Simulation summary

| Formula | Case | Theory | Remark | Result |
|---|---|---|---|---|
| ScSi on Si(001), with segregated Sn | - | DFT (r2SCAN) | - | interfacial energy 1.08 J/m2 |
| tetragonal NbPd3(112) on top of rhombohedral La4Ti3O12(0001) | - | r²SCAN+rVV10 | this method failed a lab check: work of separation | work per unit area to separate the interface into two free surfaces 1.65 J/m2 |
| Sb in place of Si at the interface of MoSi2(001) on Si(110) | 0.8×10¹⁴ per cm² | DFT (r2SCAN) | an idealized interface; this method failed its lab check | change in the conduction-band Schottky barrier with dopant segregation (doped − undoped) -0.08 eV |
| cubic CoAl(110) on top of hexagonal AcBr3(10-11) | - | r²SCAN+rVV10 | this method failed a lab check: work of separation | work per unit area to separate the interface into two free surfaces 0.53 J/m2 |
| Al0.625In0.375P/GaP on a (001) GaP substrate | - | HSE06 + spin-orbit coupling | - | barrier height for electrons going from Al0.625In0.375P to GaP 0.462 eV; barrier height for holes going from Al0.625In0.375P to GaP -0.189 eV; calculated band gap of Al0.625In0.375P 1.945 eV; calculated band gap of GaP 2.218 eV |
| L21 Co2FeGa(111) on an antifluorite Na2O(111) substrate | - | r²SCAN+rVV10 with HSE06 band edges | this method failed a lab check: a barrier's change between two metals on one substrate | barrier height Φ_Bn -0.03 eV; barrier height Φ_Bp 3.63 eV |
| cubic HfO2(110) (distorted by relaxation) on top of hexagonal Ti(0001) | - | r²SCAN+rVV10 | it rests on a soft mode; an idealized interface; this method failed its lab check | static (relaxed-ion) inverse interfacial capacitance -0.3 m²/F; ΔEOT in the static (relaxed-ion) limit -0.1 angstrom |
| rock-salt ThGe(100) on a cubic Si(100) substrate | - | r²SCAN+rVV10 with HSE06 band edges | this method failed a lab check: a barrier's change between two metals on one substrate | barrier height Φ_Bn 0.45 eV; barrier height Φ_Bp 0.67 eV |
| P6/mmm YSi2(10-10) on F-43m CdS(110) | - | r²SCAN+rVV10 | - | minimum interfacial distance 2.55 angstrom; dipole-induced potential shift at the interface -0.22 eV |
| amorphous Zr0.8Sc0.2O1.9/4H-SiC heterojunction | - | dielectric-dependent PBE0 | a learned potential made the glass | calculated band-gap energy of the gate insulator 5.724 eV |
| trigonal ZrSe2(0001) on top of cubic CsHgF3(100) | - | r²SCAN+rVV10 | - | work per unit area to separate the interface into two free surfaces 0.45 J/m2; minimum interfacial distance 2.73 angstrom; dipole-induced potential shift at the interface -0.67 eV |
| PtSi on Si(111), with segregated P | - | r²SCAN with HSE06 band edges | this method failed its lab check | barrier height Φ_Bn 0.28 eV; barrier height Φ_Bp 0.84 eV |
| amorphous Ga0.8Al0.2O1.09N0.27/4H-SiC heterojunction | - | DFT (r2SCAN) | a learned potential made the glass | ρ (insulator) 4.627 g cm⁻³; electronic contribution to the insulator's dielectric constant 3.642 |
| crystalline TaZrN2 on amorphous Al2O3 | - | DFT (r2SCAN) | a learned potential made the glass; this method failed its lab check | Φ_m,eff 4.611 eV |
| NbSi2 on AlN(0001) | - | r²SCAN with HSE06 band edges | this method failed its lab check | barrier height Φ_Bn 2.66 eV; barrier height Φ_Bp 2.95 eV |
| a-SiO2/largely crystalline HfO2 with a layer of (Sr,Eu)O_x, Sr:Eu = 75:25 | - | r²SCAN with HSE06's opening | a learned potential made the glass; 4f levels left out | calculated electronic band gap of the slab model 4.856 eV |
| Mo3Cd deposited on amorphous HfO2 | - | DFT (r2SCAN) | a learned potential made the glass | work function of the separated electrode 3.983 eV; unrelaxed W_ad 1.227 J/m2 |
| 1L-W0.75Mo0.25Te2/1L-SnS | - | r²SCAN+rVV10 with HSE06 band edges | - | barrier height for electrons going from SnS to W0.75Mo0.25Te2 -0.648 eV |
| Pnma NdBO3(101) on P41212 SiO2(001) | - | r²SCAN+rVV10 | - | minimum interfacial distance 1.69 angstrom; dipole-induced potential shift at the interface -5.75 eV |
| Ti3Sb on Ge(110) | - | DFT (r2SCAN) | - | interfacial energy -0.10 J/m2 |
| amorphous GaLuO3 on 4H-SiC | - | r²SCAN with hybrid band edges | a learned potential made the glass | barrier height for holes going from 4H-SiC to GaLuO3 2.473 eV |
| P42/mnm MgH2(110) on F-43m LuNiSb(110) | - | r²SCAN+rVV10 | - | work per unit area to separate the interface into two free surfaces 1.53 J/m2; minimum interfacial distance 1.60 angstrom; dipole-induced potential shift at the interface -0.11 eV |
| cubic CaF2(111)/orthorhombic TlAgTe(001) heterojunction | - | r²SCAN+rVV10 with HSE06 band edges | - | barrier height for holes going from CaF2 to TlAgTe -5.32 eV; barrier height for electrons going from TlAgTe to CaF2 3.29 eV |
| tetragonal Zr3Si(100) on an orthorhombic SrBi2Ta2O9(100) substrate | - | r²SCAN+rVV10 with HSE06 band edges | this method failed a lab check: a barrier's change between two metals on one substrate | barrier height Φ_Bn 0.81 eV; barrier height Φ_Bp 2.93 eV |
| hexagonal TaB2(0001) on a trigonal PtS2(0001) substrate | - | r²SCAN+rVV10 with HSE06 band edges | this method failed a lab check: a barrier's change between two metals on one substrate | barrier height Φ_Bn 0.70 eV; barrier height Φ_Bp 0.50 eV |
| Rh(001)/lithium niobate-structured LiTaO3(10−10) interface | - | r²SCAN+rVV10 with HSE06 band edges | - | barrier height Φ_Bn 1.79 eV |
| TaN(10-10) (P-6m2) on top of rhombohedral In6WO12(11-20) | - | r²SCAN+rVV10 | this method failed a lab check: work of separation | work per unit area to separate the interface into two free surfaces 1.11 J/m2 |
| LaY0.5Al0.5O3/Ag0.5K0.5SbO3 on a (001) PbTi0.75Ge0.25O3 substrate | - | a dielectric-dependent hybrid + spin-orbit coupling | this method failed a lab check: barrier for electrons | barrier height for electrons going from LaY0.5Al0.5O3 to Ag0.5K0.5SbO3 -4.943 eV |
| tetragonal HgCdTe2(100) [zincblende (110)] on top of cubic GaP(110) | - | r²SCAN+rVV10 | - | work per unit area to separate the interface into two free surfaces 0.65 J/m2; minimum interfacial distance 2.42 angstrom; dipole-induced potential shift at the interface -0.37 eV |
| monoclinic Ta2O5(100)/orthorhombic AlInN2(010) [wurtzite (10-10)] heterojunction | - | r²SCAN+rVV10 with HSE06 band edges | - | barrier height for holes going from Ta2O5 to AlInN2 -1.51 eV; barrier height for electrons going from AlInN2 to Ta2O5 0.66 eV |
| TiSi2(010) (Cmcm) on top of monoclinic InGa3N4(010) [wurtzite (11-20)] | - | r²SCAN+rVV10 | - | minimum interfacial distance 1.80 angstrom; dipole-induced potential shift at the interface 0.19 eV |
| chlorine interstitial at the NiSi0.5Ge0.5(010)/Si0.5Ge0.5(001) interface | 1.62 x 10^14 cm^-2 | hybrid DFT (HSE06) | a lone dopant may differ; an idealized interface; the same calculation in r2SCAN failed its lab check | bulk-to-interface segregation energy ΔE_seg (Si0.5Ge0.5 bulk reference) -1.50 eV; bulk-to-interface segregation energy ΔE_seg (NiSi0.5Ge0.5 bulk reference) -2.71 eV; dopant energy in bulk NiSi0.5Ge0.5 relative to bulk Si0.5Ge0.5 1.21 eV; change in the conduction-band Schottky barrier with dopant segregation (doped − undoped) -0.21 eV |